- GdPd2Si (Pnma), (101) surface, ending in Gd over Gd and Pd2Si: r²SCAN surface energy 1.36 J m⁻²
- Sc₄GeTe₄ (101) (C2/m), outermost layer Sc₄GeTe₄, subsurface Sc₄GeTe₄: r2SCAN+rVV10 surface energy 0.62 J m⁻²
- CrTiWO₆ (110) (P4₂nm), outermost layer 3 O, subsurface Cr₂Ti₂W₂O₆: r2SCAN+U surface energy 1.07 J m⁻²
- Fe₃Ge (110) (Pm-3m), outermost layer a half layer of Fe, subsurface FeGe: r²SCAN surface energy 2.06 J m⁻²
- ScTiSbO6 (P-31c), (11-20) surface, ending in 2 O over O: r²SCAN surface energy 1.29 J m⁻²
- B2 TaW (110), outermost layer TaW, subsurface TaW: r²SCAN surface energy 3.08 J m⁻²
- Na2LiBe2F7 (P-421m), (110) surface, ending in half a plane of Li over 2 F: r²SCAN surface energy 0.52 J m⁻²
- BaCuSeF (102) (P4/nmm), outermost layer CuF, subsurface Ba: r²SCAN surface energy 0.44 J m⁻²